DFT results

| compound | symmetry | case | observed | method | remark | result |
|---|---|---|---|---|---|---|
| HfTa₃C₄ | I4/mmm | neutral carbon vacancy (V_C) (next to 1 Hf and 5 Ta), simulation box of 32 atoms | - | DFT (r2SCAN) | - | DOS within ~0.4 eV of E_F 0.293 states/eV per atom |
| Pt₆PdNi₈ | C2/m | neutral platinum vacancy (V_Pt) (site 2 of 2), simulation box of 30 atoms | - | hybrid DFT (HSE06) | doubtful: the cells may be in different spin or electronic states, so their differences needn't come from the stated change | DOS within ~0.4 eV of E_F 0.341 states/eV per atom; spin polarisation of the electronic states near the Fermi level -30.40 %; net magnetic moment of the simulation cell (spin only) 21.82 Bohr magnetons; maximum atom-resolved spin moment 1.340 Bohr magnetons |
| SrAuAs | P6̄m2 | neutral arsenic on the gold site (As_Au), simulation box of 24 atoms | - | vdW-DF2 | - | DOS within ~0.4 eV of E_F 0.196 states/eV per atom |
| CoPd₃ | P6₃/mmc | - | CoPd3 (phase not stated): ordered moment 2 μB (for Co, neutron diffraction) | DFT (r2SCAN) | - | DOS within ~0.4 eV of E_F 1.060 states/eV per atom; spin polarisation of the electronic states near the Fermi level -61.41 %; maximum atom-resolved spin moment 2.300 Bohr magnetons; ΔH_mix from the P63/mmc end members Co and Pd -12.86 meV/atom |